{"formula": "1T-PtSe2", "case": "neutral interstitial N atom, 27 atoms per supercell", "xc": "HSE06+D3(BJ)", "N(E) within ~0.4 eV of EF [states/eV per atom]": 0.160}
{"formula": "BiSn3Pd4Ba2", "sg": "P-4m2, #115", "case": "Mg substituting for Sn (4-fold site), substituted fraction x = 1/9", "xc": "PBEsol", "N(E) within ~0.4 eV of EF [states/eV per atom]": 0.536}
{"formula": "AuNi4La2Sb3", "sg": "P-4m2, #115", "xc": "r²SCAN", "N(E) within ~0.4 eV of EF [states/eV per atom]": 0.563}
{"formula": "CaPd3V4O12", "sg": "Im-3", "case": "Ta substituting for V, 1 in 8", "xc": "PBEsol", "N(E) within ~0.4 eV of EF [states/eV per atom]": 0.427, "spin polarisation in the vicinity of the Fermi level [%]": 54.42, "M_tot per cell [μ_B]": 7.939, "maximum local spin moment [μ_B]": 0.934}
{"formula": "Ba3Sn8Bi", "sg": "P3m1", "xc": "HSE06", "N(E) within ~0.4 eV of EF [states/eV per atom]": 0.413}
{"formula": "β-MoGe2", "case": "Cd substituting for Mo, substituted fraction x = 1/9", "xc": "PBEsol", "N(E) within ~0.4 eV of EF [states/eV per atom]": 0.277}
{"formula": "Sn3Zn4AuSr2", "sg": "C222, #21", "case": "Co substituting for Zn (site 2 of 3), substituted fraction x = 1/12", "xc": "r²SCAN", "N(E) within ~0.4 eV of EF [states/eV per atom]": 0.333, "spin polarisation in the vicinity of the Fermi level [%]": -3.80, "M_tot per cell [μ_B]": 1.925, "maximum local spin moment [μ_B]": 1.795}
{"formula": "Pt9FeCr2", "sg": "P4/mmm, #123", "xc": "r²SCAN", "N(E) within ~0.4 eV of EF [states/eV per atom]": 0.914, "spin polarisation in the vicinity of the Fermi level [%]": 37.85, "maximum local spin moment [μ_B]": 3.612}
{"formula": "Ni2CoFe4Mn", "sg": "P2/m, #10", "case": "neutral Fe vacancy (next to 2 Co, 4 Fe, 2 Mn and 4 Ni), 32 atoms per supercell", "xc": "r²SCAN", "N(E) within ~0.4 eV of EF [states/eV per atom]": 0.853, "spin polarisation in the vicinity of the Fermi level [%]": -55.53, "M_tot per cell [μ_B]": 65.54, "maximum local spin moment [μ_B]": 3.152}
{"formula": "GaMn3C", "sg": "R-3m, #166", "case": "Hg substituting for Ga, substituted fraction x = 1/7", "xc": "PBEsol", "N(E) within ~0.4 eV of EF [states/eV per atom]": 0.902, "spin polarisation in the vicinity of the Fermi level [%]": -23.98, "M_tot per cell [μ_B]": 29.15, "maximum local spin moment [μ_B]": 1.532}
{"formula": "rutile RuO2", "xc": "BLYP+U", "N(E) within ~0.4 eV of EF [states/eV per atom]": 0.687}
{"formula": "W3TaS5Se3", "sg": "P3m1, #156", "case": "neutral W vacancy (site 1 of 3), 36 atoms per supercell", "xc": "optB88-vdW", "N(E) within ~0.4 eV of EF [states/eV per atom]": 0.362}
{"formula": "SnAg3", "sg": "I4/mmm, #139", "xc": "TM", "N(E) within ~0.4 eV of EF [states/eV per atom]": 0.290}
{"formula": "TiMo3Te8", "sg": "Cm", "xc": "HLE17", "N(E) within ~0.4 eV of EF [states/eV per atom]": 0.498}
{"formula": "MoTa2Ge2Si4", "sg": "C2, #5", "case": "neutral Si vacancy (next to 3 Mo, 5 Si and 2 Ta), 27 atoms per supercell", "xc": "r2SCAN-L", "N(E) within ~0.4 eV of EF [states/eV per atom]": 0.340}
{"formula": "IrRuTaSc", "sg": "F-43m, #216", "case": "Hf substituting for Ta, substituted fraction x = 1/8", "xc": "r²SCAN", "N(E) within ~0.4 eV of EF [states/eV per atom]": 0.769}
{"formula": "Ni6Cu3Sn2Sb", "sg": "P-3m1", "xc": "optPBE-vdW", "N(E) within ~0.4 eV of EF [states/eV per atom]": 0.540}
{"formula": "In3Pd2RuMg3", "sg": "P-62m, #189", "xc": "r²SCAN", "N(E) within ~0.4 eV of EF [states/eV per atom]": 0.393, "arithmetic mean of the Voigt and Reuss shear moduli [GPa]": 33.74, "Hill Young's modulus EH [GPa]": 90.20, "c11 [GPa]": 153.1, "c12 [GPa]": 89.16, "c13 [GPa]": 69.31}
{"formula": "IrLaSiP", "sg": "P4/nmm, #129", "case": "neutral P vacancy, 32 atoms per supercell", "xc": "HSE06", "N(E) within ~0.4 eV of EF [states/eV per atom]": 0.289}
{"formula": "Cu2CaSr2", "sg": "P4/mbm, #127", "case": "neutral interstitial B atom, 30 atoms per supercell", "xc": "HSE06", "N(E) within ~0.4 eV of EF [states/eV per atom]": 0.544}
{"formula": "PdPtFe6", "sg": "P4/mmm, #123", "case": "neutral Pd vacancy, 32 atoms per supercell", "xc": "PBEsol", "N(E) within ~0.4 eV of EF [states/eV per atom]": 1.211, "spin polarisation in the vicinity of the Fermi level [%]": -40.85, "M_tot per cell [μ_B]": 65.98, "maximum local spin moment [μ_B]": 2.692}
{"formula": "In5ZnRh2", "sg": "P4_2/m, #84", "case": "neutral antisite Zn on the In sublattice (2-fold site), 32 atoms per supercell", "xc": "vdW-DF2", "N(E) within ~0.4 eV of EF [states/eV per atom]": 0.337}
{"formula": "θ-TaN", "sg": "P-6m2", "case": "K substituting for Ta, 1 in 18", "xc": "HSE06", "N(E) within ~0.4 eV of EF [states/eV per atom]": 0.204}
{"formula": "GaZnMgAuCa", "sg": "C2, #5", "xc": "WC", "N(E) within ~0.4 eV of EF [states/eV per atom]": 0.456}
{"formula": "AuNi4Sc", "sg": "F-43m, #216", "case": "neutral Sc vacancy, 24 atoms per supercell", "xc": "HSE06", "N(E) within ~0.4 eV of EF [states/eV per atom]": 0.619}
{"formula": "B2 PdCu", "sg": "Pm-3m", "case": "Na substituting for Cu, 1 in 16", "xc": "HSEsol", "remark": "doubtful: the average over energy may be far from the value at the Fermi level itself, and can even change the other way", "N(E) within ~0.4 eV of EF [states/eV per atom]": 0.293}
{"formula": "Sn2In3RhSc3", "sg": "P31m, #157", "xc": "sX-LDA", "N(E) within ~0.4 eV of EF [states/eV per atom]": 0.405}
{"formula": "In8IrLa2", "sg": "Cmmm, #65", "xc": "PBEsol", "N(E) within ~0.4 eV of EF [states/eV per atom]": 0.406}
{"formula": "RhNb", "sg": "P4/mmm, #123", "case": "W substituting for Nb, dopant: W, 25%", "xc": "LAK", "N(E) within ~0.4 eV of EF [states/eV per atom]": 0.781}
{"formula": "GaIn2As2Sb", "sg": "C2/m, #12", "xc": "HSE06", "N(E) within ~0.4 eV of EF [states/eV per atom]": 0.382}
{"formula": "RhMg2Ca", "sg": "Pnma, #62", "case": "Al substituting for Mg, substituted fraction x = 1/16", "xc": "HSE06", "N(E) within ~0.4 eV of EF [states/eV per atom]": 0.405}
{"formula": "HfSn3S7Te", "sg": "P3m1", "case": "Sc substituting for Hf, 1 in 4", "xc": "rVV10", "N(E) within ~0.4 eV of EF [states/eV per atom]": 0.249}